According to revPBE, rock-salt silver(I) fluoride in #225 (remark: doubtful) has a D(E) averaged from about 0.2 eV below to about 0.2 eV above E_F of 0.164 states/eV per atom.

At the DFT-PBE level, Ta2NbSi6 in C222 (+2.4% uniaxial strain along [010]) shows an average volume per atom of 14.9 Å³/atom.

At the DFT-PBEsol level, Ca3HgO4 (calcium mercury oxide) in #123 shows a bulk modulus B_0 of 118 GPa.

According to r2SCAN+D3(BJ), ordered Sn0.25Ge0.75O2 in #65 ([001] axis strained by -4.5%, remaining dimensions unchanged) has a hole effective mass m_h* harmonically averaged over directions of 1.331 m₀, an energy difference ΔE with respect to the unstrained lattice of 40.22 meV/atom and a uniaxial stress (tension positive) of -29.49 GPa.